DFT results

aqueous oxidation of the Si-H bond of SiH(SiH3)2-H (a cluster model of silicon) by H2O2 with NH3, nonconcerted oxidation, 3 additional explicit H₂O, 1 M preformed etchant complex by PBE0-D3(BJ)/SMD//B3LYP-D4 (remark: this method missed its lab check; the change with temperature is unreliable) → decadic logarithm of the Eyring–Polanyi rate per bond in s⁻¹ at 80 °C with the pre-formed etchant complex at 1 mol dm⁻³ -2.8
the aqueous cleavage of the Si-Si bond of SiH2(OH)-SiH2BH3⁻ (a cluster model of boron-doped silicon) by water, 3 further explicit waters, in pure water, direct path with no adduct by DLPNO-CCSD(T)/CBS//B3LYP-D4 plus ωB97M-V/SMD solvation (remark: this method missed its lab check; the change with temperature is unreliable) → base-10 logarithm of the per-bond Eyring rate (s⁻¹) in neat water at 80 °C -16.1, base-10 logarithm of the per-bond Eyring rate (s⁻¹) in neat water at 160 °C -12.5
oxidation of the Ga–As bond in the GaAs cluster model Ga(OH)2(H2O)-AsH2 by Br2 in aqueous solution, reactants plus 3 explicit H2O, etchant conc. 1 M, multistep oxidative route by PBE0-D3(BJ)/SMD//B3LYP-D4 (remark: this method missed its lab check; the change with temperature is unreliable; rough, as its top isn't a saddle; the metal has fewer neighbors than in many solids, so may react far more easily than its film; the metal may hold too few waters; ωB97M-V's barriers on metals are below measured ones) → common logarithm of the transition-state theory (TST) rate per bond per second in 1 molar etchant at 80 °C 10.5
aqueous cleavage of the Si-Cl bond of Si(OSiH3)(OH)2-Cl (a cluster model of SiO2 with leftover Cl) by HF, 1 M etchant, 3 more waters treated explicitly, associative channel by PBE0-D3(BJ)/SMD//B3LYP-D4 (remark: this method missed its lab check; the change with temperature is unreliable) → common logarithm of the transition-state theory (TST) rate per bond per second in 1 molar etchant at 80 °C 4.6